Simulation summary

compound & case & functional & remark & thermochemical threshold at 0 K [eV] \\
\hline
electron-impact ion-pair formation from gas-phase Ni(CO)$_{2}$(NH$_{3}$) producing Ni(CO)$_{2}$⁻ and NH$_{3}$⁺ & - & ωB97M-V//ωB97X-D3(BJ) & not checked against measurements; the double hybrid and the other functionals disagree & 10.54 \\
gas-phase dissociative ionization e⁻ + NsBu2 → CH3CH2CH(CH3)NC(CH3)CH2CH3 + H⁺ + 2 e⁻ & parent molecule: di-sec-butylaminyl radical & B2GP-PLYP-D3(BJ)//ωB97X-D3(BJ) & not checked against measurements & 14.71 \\
gas-phase dissociative electron attachment e⁻ + Ru(EtCp)Me(CO) → Ru(EtCp)Me⁻ + CO & - & PBE0-D3(BJ)//ωB97X-D3(BJ) & not checked against measurements; a ground state's spin is unsure & 1.75 \\
gas-phase dissociative electron attachment e⁻ + InMe(OAc) → InMe⁻ + OAc & - & CCSD(T)//ωB97X-D3(BJ) & not checked against measurements & 2.78 \\
the gas-phase dissociative electron attachment e⁻ + SeHPh → SeH⁻ + Ph & - & PBE0-D3(BJ)//ωB97X-D3(BJ) & not checked against measurements & 1.06 \\
the gas-phase ion-pair formation e⁻ + VO → V⁺ + O⁻ + e⁻ & - & PBE0-D3(BJ)//ωB97X-D3(BJ) & not checked against measurements & 11.59 \\
the gas-phase ion-pair formation e⁻ + GeHMe2Cl → GeHMeCl⁺ + CH3⁻ + e⁻ & - & ωB97M-V//ωB97X-D3(BJ) & not checked against measurements & 10.72 \\
gas-phase DEA reaction GeClBr$_{2}$ + e⁻ → GeBr$_{2}$ + Cl⁻ & - & ωB97M-V//ωB97X-D3(BJ) & not checked against measurements & -1.58 \\
dissociative attachment of a free electron to RuCl2Br2 (gas phase, products RuClBr2⁻ and Cl) & - & ωB97M-V//ωB97X-D3(BJ) & not checked against measurements & -1.48 \\
gas-phase dissociative ionization e⁻ + SiH3(nBu) → SiH2(nBu)⁺ + H + 2 e⁻ & - & PBE0-D3(BJ)//ωB97X-D3(BJ) & not checked against measurements & 10.38 \\
Cl⁻ formation from gaseous SbOCl by electron-induced ion-pair dissociation, leaving SbO⁺ & - & PBE0-D3(BJ)//ωB97X-D3(BJ) & not checked against measurements & 8.11 \\
gas-phase ion-pair formation e⁻ + AgMe → Ag⁺ + CH3⁻ + e⁻ & - & r²SCAN-D4//ωB97X-D3(BJ) & not checked against measurements & 9.66 \\
gas-phase dissociative electron attachment e⁻ + Mg(NH2)(NEtMe) → Mg(NEtMe)⁻ + NH2 & - & ωB97M-V//ωB97X-D3(BJ) & not checked against measurements & 2.52 \\
the gas-phase dissociative ionization e⁻ + ScCl2(OMe) → ScCl(OMe) + Cl⁺ + 2 e⁻ & - & B2GP-PLYP-D3(BJ)//ωB97X-D3(BJ) & not checked against measurements & 18.15 \\
gas-phase dissociative ionization e⁻ + nBuNH2 → NH2CH2CH2 + C2H5⁺ + 2 e⁻ & parent molecule: butylamine & PBE0-D3(BJ)//ωB97X-D3(BJ) & - & 11.75 \\
gas-phase dissociative ionization e⁻ + Al(iPr) → Al⁺ + iPr + 2 e⁻ & - & r²SCAN-D4//ωB97X-D3(BJ) & not checked against measurements & 8.42 \\